Computed values

## PbTiGeO₅ [C2/c]
HSE06 results
mass density: 6.504 g/cm^3
average nearest-neighbor distance: 1.870 Å
cell length a: 6.891 Å
b: 9.118 Å
lattice parameter c: 7.266 Å
β (conventional cell): 114.2 deg

## P3-NaVS₂, +2% uniaxial strain along [11-20]
r²SCAN results
remark: not the ground state; doubtful: the cells may be in different spin or electronic states, so their differences needn't come from the stated change
DOS near E_F (about ±0.2 eV): 0.593 states/eV per atom
mean magnitude of the group velocity on the Fermi surface: 1.046 10⁵ m/s
maximum spin magnetic moment on a single atom: 1.882 Bohr magnetons

## Cu₂STe [R3m]
r²SCAN results
atomic volume: 21 Å³/atom

## Ca₂Fe₂Ga₂C [C2/m]
PBEsol results
DOS near E_F (about ±0.2 eV): 0.744 states/eV per atom
spin polarisation of the electronic states near the Fermi level: -10.31 %
maximum spin magnetic moment on a single atom: 0.309 Bohr magnetons

## Sn₃S₅Te [P3m1]
r²SCAN+rVV10 results
atomic volume: 25 Å³/atom

## Fe₂Co₅Ni₅ [C2/m]
r²SCAN results
magnetization M: 1.5 Bohr magnetons per atom

## Ta2Fe3Al [P4/mmm]
PBEsol results
calculated VBM–CBM gap: 0.0 eV

## RhPdP [P4/nmm]
SCAN+rVV10 results
DOS near E_F (about ±0.2 eV): 0.158 states/eV per atom

## URuGa₅ [P4/mmm], +0.8% uniaxial strain along [001]
PET-OMat-S (machine-learned potential) results
strain energy per atom: 0.356 meV atom⁻¹
σ_uniaxial (tensile > 0): 0.762 GPa

## InGaSe₂ [Fd3̄m]
r²SCAN results
atomic volume: 23 Å³/atom

## Mg2La2Sb2C [I4/mmm]
HSE06 results
C33: 101.1 GPa
C44: 27.52 GPa
ν_H: 0.224
aggregate compressional wave velocity V_P: 4.488 km s⁻¹
v_t (polycrystal): 2.677 km s⁻¹
θ_D from the mean sound velocity: 301.4 K

## Nb₂VN₃ [R32], +2.4% uniaxial strain along [1-100]
optB88-vdW results
DOS near E_F (about ±0.2 eV): 0.144 states/eV per atom

## C₂Br₃N [P2₁/c], at 1.5 GPa
r²SCAN+D3(BJ) results
m_e*: 2.07 m₀

## Ba2N [R-3m]
rev-vdW-DF2 results
remark: without LO-TO splitting
maximum zone-center phonon frequency (no LO-TO splitting): 324 cm⁻¹

## corundum-type In2O3 [R-3c], -3% uniaxial strain along [1-100]
BLYP results
m_e*: 0.16 m₀
lab value: unstrained In2O3 (Ia-3): electron mass 0.3 m_e (crystalline)

## Mg₅Zn [Amm2], +1% biaxial strain in the (100) plane
HSE06 results
calculated VBM–CBM gap: 0.0 eV

## InGa4P3Sb2 [Imm2]
MACE-MPA-0 (machine-learned potential) results
formation energy from the elements: -0.2 eV atom⁻¹

## SbP₃Se₆ [P2₁/m]
rev-vdW-DF2 results
remark: doubtful: the gap is so narrow that the bands may be inverted
reciprocal of the direction-averaged inverse hole effective mass: 0.486 m₀

## VCrMnGe [F4̄3m], -1.2% uniaxial strain along [110]
r²SCAN results
remark: doubtful
magnetization M: 0.5 Bohr magnetons per atom

## Ti₃Mo₅ [Pbam]
PET-MAD-S 1.6 (machine-learned potential) results
remark: without LO-TO splitting
maximum zone-center phonon frequency (no LO-TO splitting): 314 cm⁻¹

## Ti₄CdC₃ [P6₃/mmc]
PBEsol results
atomic volume: 12 Å³/atom

## SrSnTi₂O₆ [R3], at 4 GPa
M06-2X results
calculated E_g^dir: 6.113 eV

## CdSn₅O₆, two-dimensional structure
HSE06 results
remark: doubtful: this k-mesh is coarse for a metal
VBM depth below vacuum: 5.3 eV

## TiNi₅ [Cmmm], +1.5% biaxial strain in the (001) plane
PBEsol results
atomic volume: 11 Å³/atom